First-principles data

* interstitial F in a stack of amorphous HfO2 between W(110) electrodes with 6.2 more O per nm², 2.2 angstrom from the electrode's outer atomic plane at interface no. 1, 8.8×10¹³ per square centimetre: LAK (remark: one site in one model; not checked against measurements) formation energy at the electrode's Fermi level (against F2 molecules) -4.19 eV
* O vacancy in a TiN(001)/monoclinic ZrO2(010)/TiN(001) stack, within the monoclinic ZrO2 layer, d = 7.2 Å from the electrode's outermost plane, interface 1, 3 Zr neighbours, 9.2×10¹³ cm^-2: LAK (remark: one site in one model; includes a wider rearrangement of the stack; not checked against measurements) formation energy at the electrode's Fermi level (against O2 molecules) 5.80 eV, scavenging energy to move this site's O into the electrode (negative if favourable) (in a vacancy of N that the electrode already has) 1.33 eV, energy to move this site's O to the nearer interface (negative if favourable) 0.23 eV
* substitutional O at the N site in an amorphous SiO2 stack between TiN(001) electrodes with 1.7 extra O/nm², topmost electrode plane facing the oxide at interface 1, 5 Ti ligands, N_s = 8.6×10¹³ cm⁻²: LAK (remark: one site in one model; not checked against measurements) formation energy at the electrode's Fermi level (against O2 molecules and N2 molecules) -2.24 eV
* Cl-for-O substitution in the Ru(0001)/a-SiO2/Ru(0001) stack (excess O: 1.1 nm⁻²), in amorphous SiO2, 9.8 Å from the outermost electrode layer at interface 2, site with 2 Si nearest neighbours, areal density 10.5×10¹³ cm⁻²: HSE06 (remark: one site in one model; the defect moves or rebonds away from this site; a lone defect's would differ; run without spin; not checked against measurements) formation energy at the electrode's Fermi level (against Cl2 molecules and O2 molecules) 5.39 eV
* interstitial O in an amorphous SiO2 stack with Mo(110) electrodes on both sides and 1.8 extra O per nm², 1.2 angstrom from the electrode's outer atomic plane at interface no. 1, 8.9×10¹³ per square centimetre: LAK (remark: one site in one model; not checked against measurements) formation energy at the electrode's Fermi level (against O2 molecules) -4.07 eV
* an O vacancy in a stack of monoclinic HfO2(010) between Mo(110) electrodes, 4.0 Å from the electrode's outer plane at interface 1, in the monoclinic HfO2, at a site bonded to 4 Hf, 9.4×10¹³ per cm²: HSE06 (remark: one site in one model; not checked against measurements) formation energy at the electrode's Fermi level (against O2 molecules) 6.33 eV, scavenging energy to move this site's O into the electrode (negative if favourable) (between the electrode's inner atoms) 5.85 eV, energy to move this site's O to the nearer interface (negative if favourable) 1.92 eV
* interstitial nitrogen in an a-HfO2 stack contacted on both sides by TiN(001) electrodes, 2.2 angstrom from the electrode's outer atomic plane at interface no. 1, 8.6×10¹³ per square centimetre: r2SCAN (remark: one site in one model; the defect moves or rebonds away from this site; includes a wider rearrangement of the stack; not checked against measurements) formation energy at the electrode's Fermi level (against N2 molecules) -1.50 eV
* oxygen interstitial in an orthorhombic Hf0.5Zr0.5O2 capacitor with W(001) electrodes, 1.9 angstrom from the electrode's outer atomic plane at interface no. 1, 7.5×10¹³ per square centimetre: PBEsol (remark: one site in one model; not checked against measurements) formation energy at the electrode's Fermi level (against O2 molecules) -4.91 eV
* interstitial H in a stack of amorphous Al2O3 between Mo(110) electrodes with 6.2 more O per nm², 1.1 Å from the electrode's outer plane at interface 1, 8.9×10¹³ per cm²: PBEsol (remark: one site in one model; not checked against measurements) formation energy at the electrode's Fermi level (against H2 molecules) -0.62 eV
* C_O substitution in the TaN(001)/amorphous HfO2/TaN(001) sandwich containing 4.8 extra O per nm², interface 1, 2.0 Å from the electrode's outermost plane, site bonded to 2 Hf and 1 Ta, 8.0×10¹³ /cm²: HSE06 (remark: one site in one model; not checked against measurements) formation energy at the electrode's Fermi level (against graphite and O2 molecules) 5.60 eV
* Pt(111)/m-HfO2(010)/Pt(111) stack with an interstitial F, 1.9 angstrom from the electrode's outer atomic plane at interface no. 1, 9.4×10¹³ per square centimetre: HSE06 (remark: one site in one model; run without spin; not checked against measurements) formation energy at the electrode's Fermi level (against F2 molecules) -3.03 eV
* an O vacancy in a stack of monoclinic HfO2(001) between Ti3AlC(001) electrodes, 8.7 Å from the electrode's outer plane at interface 1, in the monoclinic HfO2, at a site bonded to 3 Hf, 7.5×10¹³ per cm²: r2SCAN (remark: one site in one model; not checked against measurements) formation energy at the electrode's Fermi level (against O2 molecules) 6.86 eV, scavenging energy to move this site's O into the electrode (negative if favourable) (between the electrode's inner atoms) 2.69 eV, scavenging energy to move this site's O into the electrode (negative if favourable) (in a vacancy of C that the electrode already has) 1.23 eV, energy to move this site's O to the nearer interface (negative if favourable) 1.27 eV
* substitutional O at the N site in an amorphous Al2O3 stack between TiN(001) electrodes with 5.2 extra O/nm², 4.3 Å deep in the electrode from interface 1, site with 6 Ti nearest neighbours, areal density 8.6×10¹³ cm⁻²: LAK (remark: one site in one model; not checked against measurements) formation energy at the electrode's Fermi level (against O2 molecules and N2 molecules) -1.63 eV
* Al on Ti's site in a stack of amorphous HfO2 and amorphous SiO2 between TiN(001) electrodes with 1.7 more O per nm², in the electrode's outer plane at interface 1 (with the amorphous HfO2), at a site bonded to 5 N + 1 O, 8.6×10¹³ per cm²: LAK (remark: one site in one model; not checked against measurements) formation energy at the electrode's Fermi level (against fcc Al and hcp Ti) 1.41 eV
* V_O in an W(110)/a-Al2O3/W(110) stack with 6.2 extra O atoms per nm², in amorphous Al2O3, 3.8 Å from the outermost electrode layer at interface 1, site with 3 Al nearest neighbours, areal density 8.8×10¹³ cm⁻²: LAK (remark: one site in one model; only metastable here; includes a wider rearrangement of the stack; not checked against measurements) formation energy at the electrode's Fermi level (against O2 molecules) 6.68 eV, scavenging energy to move this site's O into the electrode (negative if favourable) (between the electrode's inner atoms) 7.47 eV, energy to move this site's O to the nearer interface (negative if favourable) 2.38 eV
* F-for-O substitution in the TiN(001)/a-Ta2O5/TiN(001) stack, interface 1, 2.0 Å from the electrode's outermost plane, site bonded to 2 Ta and 1 Ti, 8.6×10¹³ /cm²: PBEsol (remark: one site in one model; includes another atom's leaving its site; includes a wider rearrangement of the stack; not checked against measurements) formation energy at the electrode's Fermi level (against F2 molecules and O2 molecules) 0.60 eV
* O_i defect in an MIM stack, Ru(0001)/a-HfO2/Ru(0001), 2.2 angstrom from the electrode's outer atomic plane at interface no. 1, 10.5×10¹³ per square centimetre: HSE06 (remark: one site in one model; includes a wider rearrangement of the stack; run without spin; not checked against measurements) formation energy at the electrode's Fermi level (against O2 molecules) -3.49 eV
* O_i defect in a TaN(001)/a-SiO2/TaN(001) capacitor stack with an added O areal density of 4.0 nm⁻², located in the electrode at a distance of 3.3 Å from interface #1, areal concentration 8.0×10¹³ cm⁻²: LAK (remark: one site in one model; not checked against measurements) formation energy at the electrode's Fermi level (against O2 molecules) -2.16 eV
* La on Al's site in a stack of amorphous Al2O3 between Ru(0001) electrodes, 2.8 Å from the electrode's outer plane at interface 1, at a site bonded to 3 O + 2 Ru, 10.5×10¹³ per cm²: r2SCAN (remark: one site in one model; the defect moves or rebonds away from this site; includes another atom's leaving its site; not checked against measurements) formation energy at the electrode's Fermi level (against double hcp La and fcc Al) -0.33 eV